Simulation summary

When monoclinic BaSnSiSe<sub>4</sub> in P2<sub>1</sub>/m is calculated with r²SCAN and r²SCAN+rVV10 (remark: has imaginary modes), the electronic dielectric constant is 6.84, the index of refraction (n) is 2.61, the linear birefringence is 0.133, the sub-gap reflectivity R is 0.200, the clamped-ion polarisability is 31.6 Å³ per formula unit and the highest LO frequency of the IR-active modes is 449 cm^-1.
We ran r2SCAN on Ba2SrSi6O12N2 in P-3 (at 300 K) and found that its a-axis κ<sub>ph</sub> within one 100 nm crystallite is 2.8 W/mK, its lattice contribution to the thermal conductivity along b within one grain of size 100 nm is 2.8 W/mK and its grain-interior phonon thermal conductivity parallel to c at 100 nm grain size is 1.4 W/mK.
We ran r²SCAN+rVV10 on Ag2CdSnTe4 in I-42m and found that its rms thermal displacement of Ag atoms parallel to c at 298 K is 0.213 Å, its 298 K rms displacement ⟨u_⊥c²⟩^(1/2) of silver atoms is 0.195 Å, its rms thermal displacement of Cd atoms parallel to c at 298 K is 0.173 Å, its 298 K rms displacement ⟨u_⊥c²⟩^(1/2) of cadmium atoms is 0.158 Å, its rms thermal displacement of Sn atoms parallel to c at 298 K is 0.128 Å and its 298 K rms displacement ⟨u_⊥c²⟩^(1/2) of tin atoms is 0.126 Å.
When orthorhombic BaFe<sub>3</sub>(PO<sub>4</sub>)<sub>3</sub> in Imma is calculated with r²SCAN+U, the specific heat at constant volume at 298 K is 0.545 J/(g K).